Calculations on BiCeO₆Sr₂ (P2₁/c) with r2SCAN yield a unscreened plasma energy of free electrons of 1.52 eV, a least unscreened plasma energy over polarisations of 1.42 eV, a lowest plasmon of 0.64 eV, an interband onset of 1.38 eV, a width of clear window above plasmon of 0.74 eV and a sunlight absorbed by an opaque piece of 81 %. With r2SCAN, we obtain for Au₃La₂Ni (Pmm2) a unscreened plasma energy of free electrons of 4.22 eV, a least unscreened plasma energy over polarisations of 3.87 eV, a lowest plasmon of 11.25 eV, a plasmonic quality −ε1/ε2 at 633 nm of 0.27, a sunlight absorbed by an opaque piece of 42 % and a daylight through a 10 nm film of 33 %. With r2SCAN, we obtain for AlY₃Zn₃ (C2/m) a unscreened plasma energy of free electrons of 2.63 eV, a least unscreened plasma energy over polarisations of 2.13 eV, a lowest plasmon of 12.90 eV, a plasmonic quality −ε1/ε2 at 633 nm of 0.54, a sunlight absorbed by an opaque piece of 40 % and a daylight through a 10 nm film of 39 %. With r2SCAN, we obtain for Au₇Ga₃ (P6₃mc) a unscreened plasma energy of free electrons of 4.98 eV, a least unscreened plasma energy over polarisations of 4.22 eV, a plasmonic quality −ε1/ε2 at 633 nm of 0.63, a sunlight absorbed by an opaque piece of 29 %, a daylight through a 10 nm film of 19 % and a width of hyperbolic range of 0.00 eV. Calculations on VAl13 (C2/m) with r2SCAN yield a unscreened plasma energy of free electrons of 4.44 eV, a least unscreened plasma energy over polarisations of 3.57 eV, a lowest plasmon of 16.35 eV, a plasmonic quality −ε1/ε2 at 633 nm of 0.56, a sunlight absorbed by an opaque piece of 23 % and a daylight through a 10 nm film of 8 %. With r2SCAN, we obtain for Al₃Sr (P6₃/mmc) a unscreened plasma energy of free electrons of 4.02 eV, a least unscreened plasma energy over polarisations of 3.95 eV, a lowest plasmon of 12.91 eV, a plasmonic quality −ε1/ε2 at 633 nm of 0.42, a sunlight absorbed by an opaque piece of 30 % and a daylight through a 10 nm film of 19 %. Calculations on Fe2Rh3Al (Cmmm) with r2SCAN yield a unscreened plasma energy of free electrons of 4.38 eV, a least unscreened plasma energy over polarisations of 3.77 eV, a lowest plasmon of 16.78 eV, a sunlight absorbed by an opaque piece of 44 %, a daylight through a 10 nm film of 18 % and a width of hyperbolic range of 0.00 eV. With r2SCAN, we obtain for GaPt₃Sr₂Zn₄ (P-4m2) a unscreened plasma energy of free electrons of 4.74 eV, a least unscreened plasma energy over polarisations of 3.87 eV, a lowest plasmon of 11.57 eV, a plasmonic quality −ε1/ε2 at 633 nm of 0.64, a sunlight absorbed by an opaque piece of 33 % and a daylight through a 10 nm film of 31 %.